Simulation summary

- Ga3Al2N2P3 (I-4m2), (100) surface, 3.6 Å film: r²SCAN (remark: doubtful: the cells may differ in a second way, such as a distortion that only some of them made, so their differences needn't come from the stated change) calculated smallest direct gap 1.423 eV
- monoclinic As2Se3 (No. 12), Au_As (6-fold site), 1 in 12: HSE (remark: doubtful: it includes the strain energy of another functional's geometry) ΔE_sub 0.28 eV
- trigonal Zr3Mn8Ga (No. 156), v_Zr[0] (next to 12 Mn and 4 Zr), 36-atom cell, from the pure elements: r²SCAN (remark: doubtful: it includes the strain energy of another functional's geometry) formation enthalpy 1.40 eV
- Sc3Ru2Co (P4/mmm): HSE (remark: doubtful: it includes the strain energy of another functional's geometry) enthalpy of formation -0.56 eV/atom
- Sn3SbBi3 (P-1), neutral Bi interstitial, 28-atom cell, from the pure elements: optB88-vdW (remark: doubtful: it includes the strain energy of another functional's geometry) formation enthalpy 2.56 eV
- trigonal Ni6Cu3Sn2Sb(10-10) surface (No. 164), 10.8 Å film: r²SCAN surface energy σ 1.45 J m-2
- tetragonal Ta3Pd2 (No. 139): HISS density of states within about 0.4 eV of the Fermi energy 0.494 states/eV per atom
- In6GaN2As5 (Cm), Cd substituting for In (site 2 of 6), 1 in 18: GGA-PBEsol (remark: doubtful: it relaxed to a cell whose proportions differ from the given one's by over 8%) density of states within about 0.4 eV of the Fermi energy 0.150 states/eV per atom
- tetragonal LiYS2 (No. 141): GGA-PBEsol B0 59 GPa
- trigonal Sr6Rh2Ag (No. 162), Pd_Rh, 25% Pd: HISS density of states within about 0.4 eV of the Fermi energy 0.490 states/eV per atom
- LaIrZn, (11-20) film, about 11 Å thick, with Ru for the outermost Ir: HSE03 calculated E_gap 0.00 eV
- rhombohedral In8P3As5 (No. 160), v_In[0] (site 5 of 8), 48-atom cell: GGA-PBEsol (remark: doubtful: the moment doesn't fit the electron count, so bands are partly filled on this k-mesh) total spin magnetic moment of the cell 0.683 μ_B, maximum spin magnetic moment on a single atom 0.115 μ_B